DFT results

At the HSE06 level, a C vacancy defect adjacent to F incorporated on the C sublattice in 4H-silicon carbide (lowest-energy configuration for each charge state) (remark: a charge isn't stable at this strain; not checked against measurements) shows a transition level above the valence band top at a hydrostatic volume change of -1.5% (0/-1) of 2.209 eV, a transition level above the valence band top at -2% biaxial strain in the (001) plane (0/-1) of 2.200 eV and a transition level above the valence band top at -1% strain under uniaxial stress along [100] in the most favourable orientation (0/-1) of 2.189 eV.